First-principles data

Task: estimate the HSE06 result for KNaSe6At2 (R3).
Answer: calculated band-gap energy 1.85 eV

Q: What does HSE06+D3(BJ) give for Mo₂SnWS₈ (P6̄m2)?
A: The calculated band-gap energy is 0.45 eV.

Task: estimate the HSE06 result for VSb₂ (I4/mcm) (biaxial ε∥ = -3%, (110) plane).
Answer: calculated band-gap energy 0.00 eV

Q: What does HSE06 give for CdAu₂GeTe₄ (I4̄2m) (constrained to the Au₂CdSiTe₄ lattice)?
A: The calculated band-gap energy is 0.00 eV.

Q: What does LDA give for SnCa₂F₈ (C2/m) (shear strain of +2.25% between the [010] and [001] directions)?
A: The calculated band-gap energy is 4.66 eV.

Q: What does SCAN+rVV10 give for Co₂CuAgO₄ (P6̄m2) (constrained to the AgCuFe₂O₄ lattice)?
A: The calculated band-gap energy is 0.87 eV.

Q: What does WC give for CdIn2Se4 (I4/m)?
A: The calculated band-gap energy is 0.94 eV.
Experimentally, CdIn2Se4 (α, P-42m) has a band gap of 1.55 eV (indirect, photoconductivity).

Task: estimate the HSE12 result for Cs2Ba2AsSb (P4mm).
Answer: calculated band-gap energy 1.66 eV